Simulation summary

[RPBE//r2SCAN+rVV10] adsorbate-free GaAs(110), reaction Al (adatom) + Ga (top layer) → Al (top layer) + Ga (adatom) (an adatom's exchange into the top layer), 1.35 nm² surface cell (remark: not checked against measurements): activation barrier = 0.81 eV, reverse barrier (from an intermediate) = 1.41 eV
[HSE06-D3(BJ)//r2SCAN+rVV10] 2×1-reconstructed clean Si(001), reaction H2O(g) → OH* + H* (dissociative adsorption) at the two atoms of one dimer (bare Si and bare Si), 2.36 nm² surface cell (remark: r2SCAN+rVV10 missed its lab check on barriers): activation barrier (from the adsorbed state) = 0.46 eV, transition-state energy (relative to the separated reactants) = -0.43 eV, reverse barrier = 2.09 eV
[r2SCAN+rVV10] amorphous HfO2 with 6.7 OH/nm², reaction Ru(cymene)(chd) → Ru(cymene)* + chd (Ru(cymene)(chd) = (1,3-cyclohexadiene)(p-cymene)ruthenium), 1.19 nm² supercell (remark: this method missed its lab check on barriers; a lower path may exist; crowded by its periodic images; one patch of a glass that a learned potential made): activation barrier (from the adsorbed state) = 3.30 eV, transition-state energy (relative to the separated reactants) = 1.85 eV
[rev-vdW-DF2//r2SCAN+rVV10] amorphous Si3N4 with 4.3 NH2 and 4.3 NH per nm², reaction C2H3O2* + H2O → AcOH + OH* at a full inhibitor layer of acetic acid (bound by AcOH + NH2* → C2H3O2* + NH3; 4.3 per nm²), 1.16 nm² cell (remark: r2SCAN+rVV10 missed its lab check on layers' densities and losses; its edge-sharing tetrahedra may be unusually reactive; one patch of a glass that a learned potential made; the saddle covers only part of the step; the slab has a lower form; the top comes before the co-reactant splits): activation barrier (from the adsorbed state) = 0.89 eV, transition-state energy (relative to the separated reactants) = 0.32 eV
[r2SCAN+rVV10] hydroxylated (010) surface of β-Ga2O3 with terminal and bridging OH densities of 5.8 and 5.8 nm⁻², respectively, reaction O-GaMe2* + H2O → O-GaMe(OH)* + CH4 (co-reactant's ligand exchange; following O-H* + GaMe3 → O-GaMe2* + CH4; the grafted Ga is bonded to one O and one OH of the surface), 1.37 nm² surface cell (remark: this method missed its lab check on barriers): activation barrier (from the adsorbed state) = 0.90 eV, transition-state energy (relative to the separated reactants) = -0.07 eV, reverse barrier (from the adsorbed products) = 1.16 eV
[ωB97M-V//r2SCAN+rVV10] fluorinated alpha-Al2O3(0001), 15.3 F/nm², ligand transfer F* + TiCl4 → Cl* + TiFCl3, which hands Cl to a top Al atom (originally bonded to 3 O and 3 F), 1.37 nm² surface cell (remark: r2SCAN+rVV10 missed its lab check on barriers; a surface atom is also pulled from its site): activation barrier (from the adsorbed state) = 2.43 eV, transition-state energy (relative to the separated reactants) = 2.06 eV, reverse barrier (from the adsorbed products) = 0.74 eV
[rev-vdW-DF2//r2SCAN+rVV10] amorphous WO3 with 4.1 OH per nm² (a model of tungsten's native oxide), reaction Ru(C6H6)(chd) → Ru(C6H6)* + chd (Ru(C6H6)(chd) = (benzene)(1,3-cyclohexadiene)ruthenium), 1.46 nm² cell (remark: r2SCAN+rVV10 missed its lab check on barriers; a lower path may exist; from a constrained structure, not a true saddle; its electronic state is in doubt; may be too low, as electrons probably enter the slab's coarsely sampled conduction band; one patch of a glass that a learned potential made): activation barrier (from the adsorbed state) = 1.68 eV, transition-state energy (relative to the separated reactants) = 0.82 eV
[optB88-vdW//r2SCAN+rVV10] amorphous Ta2O5 surface with 4.7 OH groups per nm² after bis(ethylcyclopentadienyl)ruthenium reacts with O-H* to form O-Ru(EtCp)* and release ethylcyclopentadiene, reaction Ru(EtCp)* + H2 → RuH(EtCp)* + H* (with that H on an atom that held the fragment), 1.27 nm² supercell (remark: not checked against measurements; one patch of a glass that a learned potential made; the adsorbed molecule has a nearly broken bond; the slab has a lower form): activation barrier (from the adsorbed state) = 1.23 eV
[r2SCAN+rVV10] clean (001)-oriented Si0.25Ge0.75 surface with a 2×1 surface unit cell, reaction SiH4(g) → SiH3* + H* (dissociative adsorption) at the two atoms of one dimer (bare Si and bare Si), 2.51 nm² surface cell (remark: this method missed its lab check on barriers; one random arrangement of the alloy): activation barrier (from the adsorbed state) = 0.22 eV, transition-state energy (relative to the separated reactants) = -0.12 eV, reverse barrier = 2.10 eV, overall barrier (largest rise from any state to a later one) = 0.22 eV
[rev-vdW-DF2//r2SCAN+rVV10] HfF4(100), ligand transfer F* + AlCl(CH3)2 → CH3* + AlFCl(CH3), which hands CH3 to a top Hf atom (originally bonded to 6 F), 1.52 nm² surface cell (remark: r2SCAN+rVV10 missed its lab check on barriers; a higher saddle may lie on the way; a lower path may exist; the barrier may be largely the molecule's release from another site): activation barrier (from the adsorbed state) = 1.17 eV, transition-state energy (relative to the separated reactants) = -0.28 eV, reverse barrier (from the adsorbed products) = 0.87 eV, overall barrier (largest rise from any state to a later one, desorption included) = 1.82 eV
[r2SCAN+rVV10] Si0.5Ge0.5(100)-(2×1), with one Cl on each dimer atom, etch step (*Ge)(*GeCl)(*Si)SiCl + Cl2(g) → (*Ge)(*Si)SiCl2 + *GeCl2 (Cl2 breaking the Si-Ge dimer bond), 1.22 nm² cell (remark: this method missed its lab check on barriers; a lower path may exist; one random arrangement of the alloy): activation barrier (from the adsorbed state) = 1.17 eV, transition-state energy (relative to the separated reactants) = 0.96 eV, reverse barrier = 2.72 eV, overall barrier (largest rise from any state to a later one) = 1.17 eV
[r2SCAN+rVV10] amorphous SiO2 with 4.1 OH/nm², reaction OctSH → C8H17S* + H* (by S-H scission, opening one of the surface's Si-O bonds; OctSH = 1-octanethiol), 2.90 nm² supercell (remark: this method missed its lab check on barriers; a lower path may exist; one patch of a glass that a learned potential made; the slab has a lower form): activation barrier (from the adsorbed state) = 1.80 eV, transition-state energy (relative to the separated reactants) = 0.76 eV